Relaxed structures from a DFT study of La on Al's site next to Si on Al's site in Al2O3 (R-3c)

They can include metastable forms and reference structures, such as a clean host or a free molecule. Learned potentials proposed many of the starting structures, and made any amorphous part.

A periodic cell (Al74LaO114Si, charge +1), relaxed in DD-r2SCAN (32.2% exact exchange):
190
Lattice="4.7188 10.8976 -4.2966 7.0782 -9.5354 -4.2966 -11.797 -1.3622 -4.2966" pbc="T T T"
O -0.724 -1.474 -11.804
O 1.638 0.114 -11.835
O -0.897 1.367 -11.842
Al -0.004 0.004 -10.985
Al 0.02 -2.716 -10.492
Al -2.36 1.362 -10.508
Al 2.359 1.362 -10.5
O -1.629 -5.322 -9.666
O -3.802 -4.069 -9.654
O 0.919 -4.084 -9.659
O -1.62 -2.825 -9.671
O 3.084 -2.834 -9.679
O -3.975 -1.247 -9.684
O 0.742 -1.233 -9.655
O 5.428 -1.245 -9.679
O -1.434 0.007 -9.679
O 3.267 0.002 -9.677
O -3.985 1.255 -9.673
O 0.727 1.255 -9.677
O 5.415 1.259 -9.655
O -1.638 2.832 -9.679
O 3.082 2.828 -9.677
O -3.801 4.075 -9.663
O 0.92 4.06 -9.655
O -1.638 5.332 -9.659
Al -4.736 -5.418 -8.811
Al 0.005 -5.444 -8.827
Al -2.344 -1.357 -8.838
Al 2.382 -1.368 -8.849
Al 7.065 -1.351 -8.838
Al -4.704 2.717 -8.827
Al -0.017 2.707 -8.849
Al 4.712 2.747 -8.849
Al -2.359 6.804 -8.827
Al -2.353 -4.091 -8.356
Al 2.349 -4.077 -8.356
Al -4.693 -0.012 -8.354
Al 0.012 0.012 -8.355
Al 4.701 0.004 -8.355
Al 9.438 0.008 -8.356
Al -2.347 4.09 -8.356
Al 2.363 4.069 -8.355
Al -4.723 -8.142 -8.342
Al -4.744 8.155 -8.342
O -0.919 -9.536 -7.538
O -3.08 -8.287 -7.538
O -5.451 -6.7 -7.497
O -0.728 -6.718 -7.545
O -3.275 -5.448 -7.508
O 1.444 -5.448 -7.523
O -5.453 -4.21 -7.514
O -0.717 -4.207 -7.525
O 3.963 -4.177 -7.511
O -3.044 -2.625 -7.518
O 1.632 -2.584 -7.534
O 6.348 -2.596 -7.526
O -5.513 -1.454 -7.548
O -0.896 -1.353 -7.527
O 3.799 -1.373 -7.544
O 8.513 -1.324 -7.518
O -7.331 -0.095 -7.51
O -3.064 -0.114 -7.526
O 6.338 -0.099 -7.527
O 1.673 -0.018 -7.479
O -5.357 1.5 -7.508
O -0.73 1.482 -7.544
O 3.897 1.458 -7.479
O 8.719 1.483 -7.525
O 1.507 2.646 -7.479
O -3.241 2.742 -7.511
O 6.14 2.705 -7.534
O -5.439 3.973 -7.514
O -0.695 3.965 -7.534
O 4.007 3.977 -7.544
O 8.714 3.975 -7.523
O 1.635 5.539 -7.527
O -7.785 5.556 -7.514
O -3.082 5.559 -7.523
O -5.63 6.803 -7.497
O -0.926 6.81 -7.525
O -3.096 8.075 -7.545
Al -7.084 -6.814 -6.681
Al -2.355 -6.81 -6.688
Al 2.359 -6.805 -6.681
Al -4.666 -2.771 -6.687
Al -0.006 -2.731 -6.689
Al 4.718 -2.717 -6.692
Al 9.451 -2.655 -6.687
Al -6.957 1.429 -6.652
Al -2.354 1.358 -6.692
Al 7.086 1.361 -6.689
Al -4.715 5.445 -6.681
Al 4.712 5.445 -6.692
Al -0.004 5.456 -6.689
Al -2.362 9.53 -6.688
Si 2.359 1.362 -6.571
Al 2.341 -9.522 -6.195
Al -4.722 -5.471 -6.195
Al 0 -5.449 -6.211
Al 4.677 -5.413 -6.205
Al -6.962 -1.365 -6.208
Al -2.36 -1.374 -6.216
Al 2.362 -1.376 -6.221
Al 7.088 -1.357 -6.216
Al -4.668 2.742 -6.205
Al -0.014 2.728 -6.221
Al 4.728 2.734 -6.221
Al -9.494 2.826 -6.208
Al -2.36 6.81 -6.211
Al 2.349 6.817 -6.216
Al 7.067 6.758 -6.205
O -8.721 -1.428 -5.48
O 3.129 0.124 -5.483
O -8.56 1.335 -5.48
O 0.902 1.314 -5.483
O 3.046 2.648 -5.483
O 3.076 -8.059 -5.362
O 0.911 -6.81 -5.382
O 5.615 -6.8 -5.371
O -1.637 -5.574 -5.382
O 3.069 -5.558 -5.366
O -8.717 -3.996 -5.371
O -3.997 -3.996 -5.374
O 0.719 -3.988 -5.377
O 5.425 -3.965 -5.363
O -6.155 -2.74 -5.369
O -1.453 -2.745 -5.388
O 3.262 -2.718 -5.364
O -3.983 -1.484 -5.358
O 0.708 -1.502 -5.405
O 5.449 -1.483 -5.39
O -1.65 0.109 -5.39
O -3.788 1.37 -5.363
O 5.665 1.365 -5.405
O -6.338 2.623 -5.371
O -1.626 2.62 -5.364
O -3.989 4.207 -5.366
O 0.704 4.224 -5.405
O 5.441 4.184 -5.364
O -1.455 5.457 -5.377
O 3.278 5.461 -5.39
O 0.707 6.717 -5.388
O 5.439 6.681 -5.363
O 3.065 8.278 -5.358
O 0.896 9.545 -5.374
O 7.768 -5.529 -5.315
O -6.313 0.123 -5.315
Al -0.05 -0.067 -4.581
Al 4.8 -0.01 -4.581
Al 2.326 4.163 -4.581
Al 4.711 -8.171 -4.531
Al -2.364 -4.103 -4.541
Al 2.345 -4.096 -4.53
Al -9.438 0 -4.514
Al -4.684 -0.001 -4.514
Al -2.362 4.103 -4.53
Al 4.7 8.143 -4.514
Al 2.355 -6.825 -4.059
Al -4.727 -2.728 -4.06
Al -0.024 -2.742 -4.057
Al 4.706 -2.722 -4.063
Al -2.352 1.371 -4.063
Al 4.722 5.437 -4.063
Al -0.004 5.478 -4.057
Al -7.05 1.35 -4.045
La 2.359 1.362 -3.443
O -0.863 -1.31 -3.252
O 3.973 -1.211 -3.256
O -0.677 1.25 -3.256
O 3.78 4.047 -3.256
O 1.655 5.488 -3.252
O 1.635 -5.376 -3.215
O -0.927 -4.101 -3.229
O 3.801 -4.088 -3.217
O -3.111 -2.863 -3.221
O 1.617 -2.922 -3.211
O -5.441 -1.252 -3.211
O 1.223 -0.416 -3.213
O -3.28 0.016 -3.217
O -5.437 1.259 -3.201
O -3.082 2.838 -3.217
O 1.387 3.234 -3.213
O -0.981 4.147 -3.211
Al 2.356 -1.501 -2.355
Al -2.427 -1.385 -2.39
Al -0.12 2.796 -2.355
Al -0.061 -0.1 -1.911
O 0.764 1.455 -1.184
O -1.656 -0.111 -1.072
O 0.903 -1.406 -1.019

A periodic cell (Al74LaO114Si, charge -1), relaxed in DD-r2SCAN (32.2% exact exchange):
190
Lattice="4.7188 10.8976 -4.2966 7.0782 -9.5354 -4.2966 -11.797 -1.3622 -4.2966" pbc="T T T"
O -0.77 -1.501 -11.801
O -0.914 1.376 -11.818
O 1.448 -0.018 -11.696
Al -0.095 -0.03 -10.945
Al 2.249 1.243 -10.627
Al 0.002 -2.714 -10.503
Al -2.366 1.382 -10.507
O -1.654 -5.293 -9.701
O -3.82 -4.071 -9.658
O 0.922 -4.071 -9.684
O 3.077 -2.852 -9.657
O -1.65 -2.814 -9.684
O -3.986 -1.247 -9.687
O -1.475 0.014 -9.664
O -3.991 1.262 -9.684
O 5.446 1.271 -9.722
O -1.63 2.839 -9.665
O 3.123 2.831 -9.729
O -3.8 4.078 -9.68
O -1.654 5.34 -9.665
O 0.673 -1.286 -9.588
O 5.438 -1.298 -9.65
O 3.256 -0.056 -9.552
O 0.692 1.244 -9.627
O 0.892 4.124 -9.619
Al -0.012 -5.399 -8.876
Al -4.721 -5.446 -8.814
Al -2.362 -1.354 -8.83
Al 2.333 -1.388 -8.8
Al 7.071 -1.36 -8.82
Al -4.71 2.728 -8.838
Al 0.005 2.722 -8.819
Al 4.709 2.714 -8.82
Al -2.393 6.807 -8.83
Al -2.355 -4.074 -8.355
Al 2.359 -4.095 -8.362
Al -4.708 0 -8.369
Al 9.431 0.003 -8.36
Al -2.351 4.078 -8.359
Al -4.599 -8.195 -8.317
Al 0.011 0.012 -8.337
Al 4.671 -0.012 -8.322
Al 2.364 4.094 -8.339
Al -4.754 8.295 -8.292
La -0.15 -8.288 -7.867
O -0.702 -4.057 -7.558
O -5.557 -1.426 -7.568
O -5.422 3.996 -7.555
O -5.433 -6.707 -7.513
O -0.949 -6.32 -7.499
O 1.431 -5.467 -7.538
O -3.332 -5.387 -7.496
O -5.471 -4.195 -7.508
O 3.984 -4.195 -7.506
O -3.069 -2.608 -7.523
O 1.656 -2.626 -7.507
O 6.349 -2.609 -7.517
O 3.806 -1.379 -7.471
O -0.93 -1.326 -7.508
O 8.503 -1.339 -7.523
O -3.084 -0.104 -7.524
O 1.627 -0.116 -7.47
O 6.34 -0.103 -7.54
O -5.389 1.5 -7.547
O -0.718 1.481 -7.502
O 3.997 1.478 -7.503
O 8.721 1.478 -7.523
O -3.252 2.731 -7.522
O 1.46 2.725 -7.511
O 6.164 2.723 -7.543
O -0.723 3.974 -7.519
O 4.001 3.972 -7.524
O 8.726 3.986 -7.516
O -3.087 5.519 -7.518
O -7.794 5.561 -7.526
O 1.633 5.56 -7.502
O -5.638 6.817 -7.524
O -0.92 6.799 -7.521
O -3.095 7.957 -7.508
O -1.11 -10.05 -7.418
O -3.066 -8.217 -7.42
Al -7.067 -6.813 -6.688
Al 2.433 -6.769 -6.67
Al -4.685 -2.749 -6.69
Al 0.008 -2.675 -6.699
Al 4.72 -2.731 -6.674
Al 9.441 -2.667 -6.688
Al -6.999 1.407 -6.688
Al -2.352 1.367 -6.685
Al 7.085 1.363 -6.699
Al -0.003 5.449 -6.691
Al 4.72 5.447 -6.69
Al -4.73 5.46 -6.7
Al -2.464 -6.74 -6.619
Al 2.358 1.36 -6.642
Al -2.356 9.374 -6.601
Al -6.971 -1.372 -6.283
Al -9.485 2.828 -6.294
Al 2.432 -9.531 -6.207
Al -4.756 -5.432 -6.198
Al -0.047 -5.376 -6.214
Al 4.74 -5.434 -6.199
Al -2.351 -1.364 -6.213
Al 2.369 -1.364 -6.187
Al 7.075 -1.359 -6.205
Al -4.699 2.745 -6.218
Al 0.008 2.729 -6.197
Al 4.721 2.721 -6.2
Al -2.377 6.751 -6.211
Al 2.352 6.8 -6.202
Al 7.081 6.79 -6.203
Si -9.46 -0.015 -5.966
O 0.887 -6.841 -5.461
O -6.248 0.073 -5.474
O -8.628 1.364 -5.531
O -6.357 2.703 -5.47
O 5.669 -6.81 -5.383
O 3.091 -5.561 -5.372
O 7.808 -5.547 -5.366
O -8.721 -3.974 -5.396
O -4.012 -3.974 -5.364
O 0.724 -3.981 -5.369
O 5.441 -3.972 -5.361
O -6.168 -2.731 -5.369
O -1.456 -2.728 -5.367
O -3.976 -1.493 -5.375
O 0.705 -1.504 -5.406
O 5.442 -1.477 -5.381
O -8.71 -1.444 -5.43
O -1.625 0.11 -5.385
O -3.763 1.371 -5.391
O 5.669 1.358 -5.416
O -1.615 2.62 -5.355
O 3.086 2.613 -5.362
O -3.986 4.196 -5.364
O 0.718 4.234 -5.409
O 5.446 4.194 -5.382
O -1.449 5.441 -5.369
O 3.278 5.45 -5.389
O 0.711 6.716 -5.374
O 5.443 6.693 -5.38
O 3.077 8.269 -5.365
O 0.916 9.526 -5.37
O 3.127 -8.055 -5.327
O -1.66 -5.528 -5.311
O 3.269 -2.733 -5.349
O 3.088 0.11 -5.346
O 0.919 1.365 -5.346
Al -4.654 -0.007 -4.569
Al 0 -0.029 -4.572
Al 4.749 0.008 -4.571
Al 2.354 4.101 -4.579
Al 4.766 -8.161 -4.524
Al -2.381 -4.072 -4.513
Al 2.354 -4.101 -4.528
Al -2.353 4.087 -4.527
Al 4.731 8.172 -4.523
Al 2.38 -6.835 -4.059
Al -4.743 -2.726 -4.062
Al -0.011 -2.743 -4.07
Al 4.711 -2.722 -4.057
Al -2.341 1.35 -4.055
Al 0.006 5.472 -4.071
Al 4.723 5.453 -4.066
Al 2.362 1.349 -3.962
O 1.334 -0.262 -3.329
O 4.244 1.278 -3.32
O 1.495 3.053 -3.326
O 3.795 4.104 -3.255
O 1.634 -5.375 -3.242
O -0.919 -4.089 -3.216
O 3.805 -4.099 -3.226
O -3.11 -2.86 -3.216
O 1.626 -2.901 -3.229
O -0.781 -1.313 -3.232
O -5.452 -1.244 -3.221
O 4.003 -1.247 -3.231
O -3.182 -0.071 -3.244
O -0.704 1.235 -3.224
O -5.067 1.252 -3.207
O -3.021 2.853 -3.21
O -0.927 4.137 -3.221
O 1.639 5.442 -3.248
Al -2.367 -1.416 -2.387
Al 2.353 -1.449 -2.413
Al -0.05 2.768 -2.422
Al -0.05 -0.09 -1.971
O 0.912 -1.372 -1.079
O -1.629 -0.122 -1.066
O 0.747 1.437 -1.105

A periodic cell (Al74LaO114Si, charge +2, net moment 1 μB), relaxed in r2SCAN:
190
Lattice="4.7594 10.9914 -4.332 7.1392 -9.6175 -4.332 -11.8986 -1.3739 -4.332" pbc="T T T"
O -0.729 -1.491 -11.902
O 1.652 0.114 -11.932
O -0.905 1.378 -11.938
Al -0.005 0.002 -11.077
Al 0.018 -2.742 -10.575
Al -2.378 1.375 -10.595
Al 2.379 1.372 -10.579
O 3.111 -2.861 -9.76
O -4.013 -1.261 -9.766
O 5.476 -1.259 -9.761
O -1.447 0.007 -9.758
O 3.295 -0.001 -9.756
O -4.022 1.27 -9.757
O 0.734 1.265 -9.754
O -1.651 2.855 -9.756
O 3.11 2.852 -9.757
O -1.641 -5.378 -9.749
O -3.831 -4.113 -9.74
O 0.927 -4.121 -9.737
O -1.637 -2.856 -9.749
O 0.748 -1.245 -9.732
O 5.462 1.267 -9.735
O -3.832 4.114 -9.743
O 0.93 4.093 -9.734
O -1.651 5.378 -9.738
Al -4.775 -5.468 -8.889
Al 0.005 -5.488 -8.897
Al -2.36 -1.37 -8.916
Al 2.404 -1.385 -8.928
Al 7.128 -1.369 -8.92
Al -0.017 2.73 -8.925
Al -4.745 2.753 -8.904
Al 4.756 2.772 -8.932
Al -2.382 6.851 -8.894
Al -4.708 0.024 -8.452
Al -4.768 -8.21 -8.405
Al -2.378 -4.128 -8.425
Al 2.37 -4.114 -8.421
Al 0.012 0.01 -8.422
Al 4.743 -0.001 -8.426
Al 9.521 0.003 -8.423
Al -2.364 4.122 -8.422
Al 2.387 4.106 -8.424
Al -4.792 8.217 -8.395
O -0.928 -9.621 -7.601
O -3.107 -8.358 -7.603
O -5.498 -6.751 -7.56
O -0.736 -6.778 -7.609
O -3.307 -5.493 -7.57
O 1.454 -5.494 -7.582
O -5.502 -4.23 -7.578
O -0.729 -4.242 -7.587
O 4 -4.217 -7.573
O -3.092 -2.641 -7.584
O 1.645 -2.606 -7.595
O 6.407 -2.626 -7.593
O -5.571 -1.429 -7.649
O -0.909 -1.368 -7.59
O 3.833 -1.386 -7.604
O 8.591 -1.35 -7.582
O -7.332 -0.127 -7.562
O -3.089 -0.111 -7.593
O 6.395 -0.107 -7.592
O -5.409 1.51 -7.572
O -0.727 1.491 -7.597
O 8.795 1.492 -7.586
O 6.195 2.73 -7.601
O -3.27 2.762 -7.574
O -5.487 4.004 -7.574
O -0.699 3.996 -7.596
O 4.044 4.01 -7.606
O 8.789 4.009 -7.583
O -7.855 5.596 -7.578
O -3.108 5.605 -7.584
O 1.652 5.586 -7.59
O -5.682 6.857 -7.559
O -0.934 6.867 -7.586
O -3.122 8.145 -7.613
O 1.686 -0.017 -7.532
O 3.934 1.467 -7.54
O 1.524 2.669 -7.535
Al 4.762 -2.749 -6.755
Al 7.146 1.37 -6.764
Al 4.754 5.496 -6.753
Al -7.146 -6.872 -6.737
Al -2.375 -6.868 -6.745
Al 2.381 -6.863 -6.737
Al -4.71 -2.799 -6.72
Al -0.008 -2.754 -6.748
Al 9.537 -2.695 -6.743
Al -2.37 1.37 -6.746
Al -7.001 1.47 -6.679
Al -4.756 5.49 -6.735
Al 0 5.501 -6.749
Al -2.382 9.609 -6.743
Si 2.384 1.376 -6.643
Al 0 -5.493 -6.258
Al 4.719 -5.464 -6.252
Al -2.382 -1.382 -6.266
Al 2.379 -1.395 -6.275
Al 7.16 -1.38 -6.278
Al -4.696 2.77 -6.251
Al -0.015 2.755 -6.269
Al 4.779 2.764 -6.283
Al 7.13 6.819 -6.254
Al -2.379 6.863 -6.256
Al 2.372 6.876 -6.266
Al 2.366 -9.607 -6.241
Al -4.761 -5.521 -6.242
Al -7.065 -1.406 -6.19
Al -9.573 2.834 -6.249
O -8.804 -1.431 -5.53
O 3.165 0.121 -5.524
O -8.627 1.332 -5.542
O 0.926 1.331 -5.506
O 5.71 1.376 -5.455
O 3.083 2.665 -5.523
O 3.104 -8.129 -5.406
O 0.92 -6.866 -5.428
O 5.665 -6.861 -5.412
O -1.651 -5.622 -5.428
O 3.096 -5.605 -5.41
O 7.839 -5.583 -5.365
O -8.791 -4.023 -5.416
O -4.033 -4.03 -5.415
O 0.724 -4.016 -5.422
O 5.473 -4.003 -5.406
O -6.205 -2.769 -5.414
O -1.469 -2.766 -5.435
O 3.294 -2.738 -5.405
O -4.028 -1.498 -5.413
O 0.716 -1.507 -5.443
O 5.508 -1.512 -5.445
O -6.375 0.115 -5.358
O -1.665 0.109 -5.435
O -3.822 1.378 -5.408
O -6.383 2.646 -5.404
O -1.64 2.64 -5.408
O -4.021 4.244 -5.41
O 5.491 4.222 -5.411
O 0.713 4.255 -5.449
O -1.464 5.498 -5.421
O 3.309 5.505 -5.435
O 5.488 6.741 -5.41
O 0.719 6.767 -5.432
O 3.094 8.349 -5.404
O 0.907 9.623 -5.419
Al 4.854 -0.041 -4.671
Al 4.75 -8.242 -4.57
Al -2.382 -4.14 -4.581
Al 2.365 -4.13 -4.573
Al -0.055 -0.06 -4.616
Al -4.723 -0.003 -4.55
Al -2.381 4.135 -4.568
Al 2.349 4.197 -4.633
Al 4.74 8.213 -4.556
Al -9.529 0.004 -4.545
Al 2.378 -6.878 -4.093
Al -4.762 -2.755 -4.076
Al -0.027 -2.767 -4.094
Al 4.745 -2.756 -4.095
Al -7.105 1.358 -4.054
Al -2.378 1.383 -4.092
Al -0.011 5.517 -4.095
Al 4.766 5.484 -4.099
La 2.446 1.374 -3.491
O -0.934 -4.136 -3.258
O -0.849 -1.317 -3.276
O 4.016 -1.208 -3.279
O -0.695 1.258 -3.279
O 3.817 4.063 -3.286
O 1.668 5.498 -3.279
O 1.649 -5.413 -3.244
O 3.831 -4.12 -3.241
O -3.131 -2.885 -3.248
O 1.63 -2.929 -3.243
O -5.489 -1.265 -3.24
O 1.241 -0.366 -3.237
O -3.306 0.009 -3.247
O -5.48 1.265 -3.225
O -3.11 2.862 -3.243
O 1.404 3.217 -3.249
O -0.983 4.174 -3.239
Al 2.369 -1.51 -2.371
Al -2.438 -1.396 -2.41
Al -0.125 2.805 -2.375
Al -0.063 -0.083 -1.915
O 0.772 1.468 -1.193
O -1.671 -0.113 -1.079
O 0.914 -1.412 -1.034

A periodic cell (Al74LaO114Si, charge +1), relaxed in r2SCAN:
190
Lattice="4.7594 10.9914 -4.332 7.1392 -9.6175 -4.332 -11.8986 -1.3739 -4.332" pbc="T T T"
O -0.73 -1.487 -11.901
O 1.652 0.115 -11.932
O -0.905 1.379 -11.939
Al -0.004 0.004 -11.078
Al 0.02 -2.74 -10.576
Al -2.382 1.374 -10.592
Al 2.379 1.374 -10.584
O -1.635 -2.85 -9.751
O 3.111 -2.859 -9.759
O -4.01 -1.258 -9.764
O 5.475 -1.256 -9.759
O -1.446 0.007 -9.759
O 3.295 0.002 -9.757
O -4.02 1.265 -9.753
O 0.733 1.266 -9.757
O -1.652 2.857 -9.759
O 3.109 2.853 -9.757
O -1.643 -5.368 -9.745
O -3.835 -4.104 -9.734
O 0.927 -4.12 -9.738
O 0.748 -1.244 -9.734
O 5.461 1.27 -9.734
O -3.834 4.11 -9.743
O 0.928 4.095 -9.734
O -1.652 5.378 -9.738
Al -4.777 -5.465 -8.885
Al 0.005 -5.492 -8.902
Al -2.364 -1.369 -8.913
Al 2.403 -1.381 -8.924
Al 7.126 -1.363 -8.913
Al -4.745 2.74 -8.902
Al -0.018 2.731 -8.924
Al 4.753 2.772 -8.924
Al -2.379 6.863 -8.902
Al -4.763 -8.212 -8.408
Al -2.373 -4.127 -8.423
Al 2.369 -4.113 -8.423
Al -4.733 -0.012 -8.42
Al 0.011 0.013 -8.422
Al 4.742 0.004 -8.422
Al 9.519 0.008 -8.423
Al -2.367 4.125 -8.423
Al 2.384 4.105 -8.422
Al -4.786 8.225 -8.408
O -0.927 -9.618 -7.6
O -3.107 -8.359 -7.6
O -5.498 -6.758 -7.559
O -0.734 -6.776 -7.607
O -3.303 -5.495 -7.569
O 1.457 -5.495 -7.585
O -5.5 -4.246 -7.576
O -0.723 -4.243 -7.587
O 3.998 -4.214 -7.573
O -3.071 -2.647 -7.58
O 1.646 -2.607 -7.596
O 6.403 -2.619 -7.588
O -5.562 -1.465 -7.61
O -0.904 -1.365 -7.589
O 3.832 -1.385 -7.607
O 8.586 -1.335 -7.58
O -7.398 -0.096 -7.571
O -3.09 -0.115 -7.588
O 6.393 -0.1 -7.589
O -5.405 1.512 -7.57
O -0.737 1.495 -7.607
O 8.794 1.496 -7.587
O 6.193 2.729 -7.596
O -3.269 2.765 -7.573
O -5.486 4.008 -7.576
O -0.702 3.999 -7.596
O 4.042 4.011 -7.607
O 8.789 4.009 -7.585
O -7.852 5.604 -7.576
O -3.109 5.607 -7.585
O 1.649 5.587 -7.589
O -5.678 6.861 -7.559
O -0.934 6.868 -7.587
O -3.122 8.144 -7.607
O 1.685 -0.02 -7.54
O 3.933 1.47 -7.54
O 1.519 2.671 -7.54
Al -7.146 -6.872 -6.738
Al -2.375 -6.869 -6.746
Al 2.38 -6.864 -6.738
Al -4.707 -2.794 -6.745
Al -0.006 -2.754 -6.746
Al 4.759 -2.74 -6.749
Al 9.532 -2.679 -6.745
Al -7.019 1.442 -6.708
Al -2.374 1.37 -6.749
Al 7.147 1.372 -6.746
Al -4.755 5.492 -6.738
Al -0.003 5.503 -6.746
Al 4.752 5.492 -6.749
Al -2.382 9.612 -6.746
Si 2.379 1.374 -6.626
Al 0 -5.495 -6.26
Al 4.718 -5.46 -6.254
Al -7.024 -1.376 -6.256
Al -2.381 -1.386 -6.264
Al 2.382 -1.389 -6.271
Al 7.149 -1.368 -6.264
Al -9.575 2.849 -6.256
Al -4.709 2.765 -6.254
Al -0.015 2.753 -6.271
Al 4.77 2.757 -6.271
Al 7.127 6.816 -6.254
Al -2.38 6.868 -6.26
Al 2.369 6.876 -6.264
Al 2.362 -9.604 -6.244
Al -4.763 -5.517 -6.244
O -8.795 -1.441 -5.524
O 3.154 0.123 -5.527
O -8.634 1.347 -5.524
O 0.908 1.328 -5.527
O 3.075 2.671 -5.527
O 3.103 -8.129 -5.406
O 0.919 -6.868 -5.427
O 5.664 -6.859 -5.415
O -1.651 -5.621 -5.427
O 3.096 -5.606 -5.411
O 7.835 -5.577 -5.359
O -8.792 -4.031 -5.415
O -4.031 -4.03 -5.419
O 0.725 -4.022 -5.421
O 5.472 -3.999 -5.407
O -6.208 -2.764 -5.413
O -1.465 -2.769 -5.432
O 3.29 -2.741 -5.408
O -4.017 -1.497 -5.402
O 0.714 -1.515 -5.449
O 5.495 -1.495 -5.435
O -6.368 0.124 -5.359
O -1.664 0.11 -5.435
O -3.82 1.381 -5.407
O 5.713 1.376 -5.449
O -6.393 2.645 -5.415
O -1.64 2.643 -5.408
O -4.024 4.243 -5.411
O 5.487 4.22 -5.408
O 0.71 4.26 -5.449
O -1.467 5.504 -5.421
O 3.306 5.507 -5.435
O 5.485 6.739 -5.407
O 0.714 6.774 -5.432
O 3.091 8.349 -5.402
O 0.905 9.627 -5.419
Al 4.752 -8.241 -4.57
Al -2.384 -4.139 -4.581
Al 2.365 -4.131 -4.57
Al -0.049 -0.065 -4.62
Al -9.52 0 -4.554
Al -4.725 -0.001 -4.553
Al 4.84 -0.01 -4.62
Al -2.381 4.138 -4.57
Al 2.347 4.196 -4.62
Al 4.74 8.213 -4.553
Al 2.376 -6.883 -4.091
Al -4.768 -2.752 -4.091
Al -0.025 -2.766 -4.088
Al 4.747 -2.746 -4.095
Al -7.111 1.361 -4.076
Al -2.373 1.383 -4.095
Al -0.004 5.525 -4.088
Al 4.763 5.484 -4.095
La 2.379 1.374 -3.474
O -0.935 -4.137 -3.256
O -0.868 -1.321 -3.278
O 4.009 -1.222 -3.282
O -0.684 1.261 -3.282
O 3.813 4.083 -3.282
O 1.669 5.533 -3.278
O 1.649 -5.422 -3.241
O 3.833 -4.123 -3.244
O -3.138 -2.888 -3.248
O 1.632 -2.946 -3.239
O -5.487 -1.262 -3.237
O 1.235 -0.415 -3.239
O -3.308 0.016 -3.244
O -5.484 1.27 -3.227
O -3.109 2.863 -3.244
O 1.401 3.259 -3.239
O -0.988 4.181 -3.239
Al 2.378 -1.512 -2.376
Al -2.447 -1.397 -2.413
Al -0.12 2.818 -2.376
Al -0.06 -0.099 -1.924
O 0.769 1.467 -1.192
O -1.67 -0.112 -1.081
O 0.911 -1.417 -1.027
